With HSE06-D3//r2SCAN+rVV10, we obtain for AlCl3 adsorbed on AlN(0001), with OH on three in four of the top Al atoms and H2O on the rest (coverage 1.00 per nm², intact) (remark: not checked against measurements; the slab has an unscreened polarization field; the surface is metastable, as it has a lower form; a bond of the surface opens) an adsorption energy with respect to 1/2 Al<sub>2</sub>Cl<sub>6</sub>(g) of -2.33 eV.
With rev-vdW-DF2, we obtain for atomic C on the stepped Ir(211) surface (C at its most stable site, 1.4 atoms/nm²) (remark: this method missed its lab check on pure metals) a chemisorption energy of C for μ_C = E(CH<sub>4</sub>) − 2 E(H<sub>2</sub>) (gas-phase references, negative if exothermic) of 1.22 eV.
Calculations on AlCl3 on an a-Ta2O5 surface with an OH density of 4.7 nm⁻² (non-dissociative adsorption, θ = 0.79 nm⁻²) with RPBE-D3//r2SCAN+rVV10 (remark: not checked against measurements; partly dissociated, with a bond stretched by over 18%; one small patch, and a learned potential made the glass; the surface is metastable, as it has a lower form) yield an adsorption energy with respect to 1/2 Al<sub>2</sub>Cl<sub>6</sub>(g) of -1.47 eV.
Calculations on AlMe2Cl adsorbed on fluorinated bixbyite Y2O3(111), with 3.1 bridging F per nm² (molecular adsorbate, areal density 0.52 nm⁻²) with RPBE-D3//r2SCAN+rVV10 (remark: not checked against measurements) yield an E<sub>ads</sub> (vs. ½ [AlMe2Cl]2) of -1.93 eV.
Calculations on AlCl3 adsorbed on a free monolayer of h-BN (coverage 0.74 per nm², intact) with RPBE-D3//r2SCAN+rVV10 (remark: not checked against measurements) yield an adsorption energy with respect to 1/2 Al<sub>2</sub>Cl<sub>6</sub>(g) of -0.12 eV.
Calculations on atomic B on the Mo(110) surface (1.8 B atoms/nm², most stable site) with r2SCAN+rVV10 on rescaled rev-vdW-DF2 geometries (remark: the same calculation in rev-vdW-DF2 missed its lab check on pure metals) yield a ΔE_B = E(B*) + (3/2) E(H<sub>2</sub>, gas) − E(*) − E(BH<sub>3</sub>, gas) of -0.99 eV.
With BEEF-vdW on rescaled rev-vdW-DF2 geometries, we obtain for atomic Cl on the Si-terminated C54-TiSi2(111) surface (axes a < b < c, 1.5 Cl atoms/nm², most stable site) (remark: the same calculation in rev-vdW-DF2 missed its lab check on pure metals; the clean surface is partly reconstructed) an adsorption energy (Cl taken from gaseous HCl minus ½ H2, negative if exothermic) of -0.89 eV.
Calculations on AlMe3 adsorbed on bare Cu2O(111) (coverage 0.81 per nm², intact) with RPBE-D3//r2SCAN+rVV10 (remark: not checked against measurements; at best metastable, as a reacted form is lower in r2SCAN+rVV10) yield an adsorption energy with respect to half a free trimethylaluminium dimer of -1.94 eV.
With rev-vdW-DF2, we obtain for atomic N on the Si-terminated IrSi(011) surface (axes b < a < c, 1.3 N atoms/nm², most stable site) (remark: this method missed its lab check on pure metals) a ΔE_N = E(N*) + (3/2) E(H<sub>2</sub>, gas) − E(*) − E(NH<sub>3</sub>, gas) of 1.46 eV.
With HSE06-D3//r2SCAN+rVV10, we obtain for AlMe2Cl adsorbed on bare α-Al2O3(0001) (coverage 0.73 per nm², intact) (remark: not checked against measurements) an E<sub>ads</sub> (vs. ½ [AlMe2Cl]2) of -3.86 eV.
Calculations on AlCl3/Cl/Si0.5Ge0.5(100)-(2×1) with 1 ML Cl, i.e. one Cl per surface dimer atom (non-dissociative adsorption, θ = 0.82 nm⁻²) with RPBE-D3//r2SCAN+rVV10 (remark: not checked against measurements; one random arrangement of the alloy) yield an adsorption energy with respect to 1/2 Al<sub>2</sub>Cl<sub>6</sub>(g) of 0.16 eV.
With RPBE on rescaled rev-vdW-DF2 geometries, we obtain for atomic B on the Al-terminated θ-CuAl2(001) surface (1.4 B atoms/nm², most stable site) (remark: the same calculation in rev-vdW-DF2 missed its lab check on pure metals) a ΔE_B = E(B*) + (3/2) E(H<sub>2</sub>, gas) − E(*) − E(BH<sub>3</sub>, gas) of 0.04 eV.
With rev-vdW-DF2 on r2SCAN+rVV10 geometries, we obtain for one H2 molecule on free-standing graphene with a six-atom hole (one ring) (remark: r2SCAN+rVV10 missed its lab check on the few such cases measured; the molecule can also react with the sheet) an E<sub>ads</sub> (physisorption, negative = bound) of -0.053 eV.
With rev-vdW-DF2//r2SCAN+rVV10, we obtain for AlCl3 on the hydroxylated (0001) surface of hexagonal La2O3 carrying 10.0 OH groups per nm² (non-dissociative adsorption, θ = 0.83 nm⁻²) (remark: not checked against measurements; partly dissociated, with a bond stretched by over 18%; one of several forms of this termination; the surface is metastable, as it has a lower form; a bond of the surface opens) an adsorption energy with respect to 1/2 Al<sub>2</sub>Cl<sub>6</sub>(g) of -2.97 eV.
With r2SCAN+rVV10, we obtain for AlCl3 adsorbed on the hydroxylated (110) surface of rutile SnO2 carrying 4.7 terminal and 4.7 bridging OH per nm² (non-dissociative adsorption, θ = 0.78 nm⁻²) (remark: not checked against measurements; depends on the slab's thickness; a bond of the surface opens) an adsorption energy with respect to 1/2 Al<sub>2</sub>Cl<sub>6</sub>(g) of -1.55 eV.
With ωB97M-V//r2SCAN+rVV10, we obtain for AlCl3 adsorbed on the hydroxylated monoclinic HfO2 (-111) surface (2.3 terminal OH/nm² and 2.3 bridging OH/nm²) (non-dissociative adsorption, θ = 0.76 nm⁻²) (remark: not checked against measurements) an adsorption energy with respect to 1/2 Al<sub>2</sub>Cl<sub>6</sub>(g) of -2.75 eV.
Calculations on one He atom on free-standing monolayer 1H-WSe2 with two Se vacancies, one in each face and as close as they can be with rev-vdW-DF2 on r2SCAN+rVV10 geometries (remark: r2SCAN+rVV10 missed its lab check on the few such cases measured) yield an E<sub>ads</sub> (physisorption, negative = bound) of -0.035 eV.
Calculations on AlCl3 on NH-terminated θ-TaN(0001), a complete NH layer occupying the next N sites (non-dissociative adsorption, θ = 1.12 nm⁻²) with r2SCAN+rVV10 (remark: not checked against measurements; an idealized termination; a bond of the surface opens) yield an adsorption energy with respect to 1/2 Al<sub>2</sub>Cl<sub>6</sub>(g) of -1.34 eV.
Calculations on F_ad on the (111) face of Rh (F at its most stable site, 1.8 atoms/nm²) with r2SCAN+rVV10 on rescaled rev-vdW-DF2 geometries (remark: the same calculation in rev-vdW-DF2 missed its lab check on pure metals; the slab may have a lower magnetic state) yield an adsorption energy (F taken from gaseous HF minus ½ H2, negative if exothermic) of -0.14 eV.
With rev-vdW-DF2, we obtain for atomic Cl on the Ni/Si-terminated NiSi(010) surface (axes b < a < c, 1.7 Cl atoms/nm², most stable site) (remark: this method missed its lab check on pure metals) an adsorption energy (Cl taken from gaseous HCl minus ½ H2, negative if exothermic) of -1.31 eV.
Calculations on bare TiC(100) with adsorbed AlMe2Cl (molecular adsorbate, areal density 0.82 nm⁻²) with rev-vdW-DF2 (remark: the same calculation in r2SCAN+rVV10 missed its lab check) yield an E<sub>ads</sub> (vs. ½ [AlMe2Cl]2) of -1.21 eV.
With ωB97M-V//r2SCAN+rVV10, we obtain for AlCl3/α-cristobalite SiO2(101) with 4.9 Cl nm⁻² (non-dissociative adsorption, θ = 0.61 nm⁻²) (remark: not checked against measurements) an adsorption energy with respect to 1/2 Al<sub>2</sub>Cl<sub>6</sub>(g) of 0.04 eV.
Calculations on AlCl3 on pristine cubic (bixbyite) In2O3(111) (non-dissociative adsorption, θ = 0.56 nm⁻²) with r2SCAN+rVV10 in VASP (remark: not checked against measurements) yield an adsorption energy with respect to 1/2 Al<sub>2</sub>Cl<sub>6</sub>(g) of -2.64 eV.
Calculations on AlMe2Cl adsorbed on hydroxylated anatase TiO2(001), with 4.7 terminal OH per nm² (molecular adsorbate, areal density 0.78 nm⁻²) with r2SCAN+rVV10 (remark: not checked against measurements; the real surface's reconstruction is left out; at best metastable, as a reacted form is lower in r2SCAN+rVV10) yield an E<sub>ads</sub> (vs. ½ [AlMe2Cl]2) of -0.95 eV.